tantalum niobium tungsten phosphide (TaNb2WP4) (space group No. 25), neutral vacant Nb site (VNb) (site 1 of 2), 32-atom host supercell, chemical potentials taken from the elemental phases by PET-MAD-S 1.6 (machine-learned potential) → formation energy 2.98 eV
hafnium niobium vanadium nitride (Hf2NbVN4) (space group No. 8), (010)-oriented surface, 6.2 Å thick by HSE (remark: doubtful: it includes the strain energy of another functional's geometry) → surface energy 2.67 J/m2
IrCo3Ni2 intermetallic (space group No. 156), (11-20)-oriented surface, 3.8 Å thick by GGA-PBEsol → density of states within about 0.2 eV of the Fermi level 1.503 states/eV per atom, spin polarisation near the Fermi level -51.99 %, largest spin moment on one atom 1.973 μB
Ti2Pt2Co3Cu (space group Pm) by r²SCAN → formation energy -0.45 eV/atom
cesium mercury indium chloride (CsHgInCl6) (space group No. 149), (11-20)-oriented surface, 10.1 Å thick by HISS → computed band gap 4.94 eV
L12 TiPd3 by LAK (remark: doubtful: the average over energy may be far from the value at the Fermi level itself, and can even change the other way) → density of states within about 0.4 eV of the Fermi level 0.773 states/eV per atom
HfTi4S4Se6 (space group P3m1) by DFT-LDA (remark: doubtful: it includes the strain energy of another functional's geometry) → formation energy -1.29 eV/atom
nickel aluminate (space group No. 141), Li replacing Ni (LiNi), site fraction 1/4 by GGA-PBEsol → lattice constant a 5.681 Å, lattice constant c 8.059 Å, mean distance from the doped site to its 4 nearest neighbours 1.941 Å, change in volume per atom -0.974 %
Fe3Co2Ga intermetallic (space group No. 12) by r²SCAN → volume 11.8 Å³/atom
stannite-type Cu2CdSnTe4 by M06-HF → computed gap between filled and empty levels 5.478 eV
TiTaC (space group R3m), neutral Ti-on-Ta antisite (site 1 of 2), 24-atom cell, from the pure elements by rMS-RPBEl (remark: doubtful: it includes the strain energy of another functional's geometry) → formation energy -0.33 eV
ordered ZnS0.25Se0.5Te0.25(11-20) (space group No. 160), 6.0 Å thick by HSE → electron affinity 3.29 eV
Ti2CoPd intermetallic (space group No. 123) by MACE-MPA-0 (machine-learned potential) → formation energy -0.45 eV/atom
cesium potassium iridium hydride (Cs2KIrH6) (space group No. 225), (110)-oriented surface, 12.4 Å thick by HSE → ionization energy 4.13 eV
Y2Au3AgGa4 (space group P-4m2) by HSE → density of states within about 0.4 eV of the Fermi level 0.384 states/eV per atom
magnesium silver tin sulfide (MgAg2SnS4) (space group No. 111), As replacing S (AsS), site fraction 1/16 by r²SCAN+D3(BJ)-ATM → net spin moment of the cell 1 μB, largest spin moment on one atom 0.308 μB